hexagonal LaGa<sub>2</sub> (0001) deposited on cubic TaN (100), fit 2 / r2SCAN+rVV10 / work of separation 1.97 J/m² / shortest distance across 2.53 Å / contact potential 0.310 eV
R-3m Bi2Te2S(0001) on F-43m ZnS(110) / r2SCAN+rVV10 / work of separation 0.256 J/m² / shortest distance across 3.26 Å / interface dipole -0.356 eV
R-3m As(0001) on Fm-3m TaN(100) / r2SCAN+rVV10 / work of separation 1.32 J/m² / shortest distance across 2.66 Å / contact potential 1.24 eV
face-centered cubic Ag (100) deposited on 4H SiC (10-10) / r2SCAN+rVV10 (remark: this method failed a lab check: work of separation) / work of separation 2.11 J/m²
α-W (110) deposited on cubic ZnAl<sub>2</sub>O<sub>4</sub> (110) / r2SCAN+rVV10 (remark: this method failed a lab check: work of separation) / work of separation 2.10 J/m²
Fm-3m ErSb(100) on Fm-3m TiN(100) / r2SCAN+rVV10 / work of separation 1.19 J/m² / shortest distance across 2.57 Å / contact potential 1.34 eV
TiAl₃(112)/LaCrO₃(001) junction / r2SCAN+rVV10 (remark: this method failed a lab check: work of separation) / work of separation 1.94 J/m²
Im-3 IrAs3(110) on Pbcn CaB2O4(001) / r2SCAN+rVV10 / work of separation 0.545 J/m² / shortest distance across 2.09 Å / interface dipole 1.11 eV
cubic SrHg (110) deposited on α-W (110) / r2SCAN+rVV10 / work of separation 2.28 J/m² / shortest distance across 2.86 Å / contact potential -2.04 eV
triclinic In<sub>4</sub>Sn<sub>3</sub>O<sub>12</sub> (001) deposited on α-BaCu<sub>2</sub>S<sub>2</sub> (001) / r2SCAN+rVV10 / work of separation 1.44 J/m² / shortest distance across 1.96 Å / interface dipole 2.28 eV
antiperovskite Ti<sub>3</sub>InN (111) deposited on rhombohedral GeSb<sub>2</sub>Te<sub>4</sub> (0001) / r2SCAN+rVV10 (remark: this method failed a lab check: work of separation) / work of separation 2.18 J/m²
I4/mcm Hf2Si(101) on P6/mmm LaZn5(10-10) / r2SCAN+rVV10 / work of separation 3.00 J/m² / shortest distance across 2.42 Å / contact potential -0.642 eV
cubic PrN (100) deposited on tetragonal CuAlS<sub>2</sub> (101) / r2SCAN+rVV10 / work of separation 0.808 J/m² / shortest distance across 1.88 Å / interface dipole -1.17 eV
Fm-3m SrS(100) on Amm2 BaTiO3(010) / r2SCAN+rVV10 / work of separation 0.757 J/m² / shortest distance across 2.37 Å / interface dipole -0.522 eV
cubic Bi<sub>2</sub>Sn<sub>2</sub>O<sub>7</sub> (110) deposited on cubic BP (110) / r2SCAN+rVV10 / work of separation 1.07 J/m² / shortest distance across 1.43 Å / interface dipole -0.828 eV
rhombohedral InSe (0001) deposited on tetragonal LuVO<sub>4</sub> (100) / r2SCAN+rVV10 / work of separation 0.276 J/m² / shortest distance across 3.10 Å / interface dipole 0.0332 eV
Sn(100) on VN(110) (rock salt structure) / r2SCAN+rVV10 / work of separation 1.80 J/m² / work of adhesion (at most twice the metal's surface energy) 1.19 J/m² / contact angle 0 degrees / spacing 2.23 Å
cubic BaSnO<sub>3</sub> (100) deposited on cubic Li<sub>2</sub>AgSb (100) / r2SCAN+rVV10 / work of separation 2.09 J/m² / shortest distance across 1.93 Å / interface dipole 0.462 eV
tetragonal SnO (001) deposited on tetragonal Sr<sub>2</sub>ZnN<sub>2</sub> (001) / r2SCAN+rVV10 / work of separation 0.470 J/m² / shortest distance across 3.59 Å / interface dipole 2.06 eV
CsCl-type ThTe (110) deposited on rhombohedral RbSmO<sub>2</sub> (10-14) / r2SCAN+rVV10 (remark: this method failed a lab check: work of separation) / work of separation 1.00 J/m²
tetragonal Ti<sub>2</sub>N (110) deposited on rhombohedral CuAlO<sub>2</sub> (01-12), fit 2 / r2SCAN+rVV10 (remark: this method failed a lab check: work of separation) / work of separation 2.33 J/m²
P6/mmm SrAg5(0001) on Cm AlGa3N4(010) [wurtzite (11-20)] / r2SCAN+rVV10 (remark: this method failed a lab check: work of separation) / work of separation 1.37 J/m²
cubic Cs<sub>2</sub>PbCl<sub>6</sub> (110) deposited on zinc-blende ZnTe (110) / r2SCAN+rVV10 / work of separation 0.500 J/m² / shortest distance across 2.23 Å / interface dipole 0.570 eV
bcc Na (111) deposited on α2-Ti<sub>3</sub>Al (0001), fit 2 / r2SCAN+rVV10 / work of separation 1.27 J/m² / shortest distance across 3.03 Å / contact potential -1.73 eV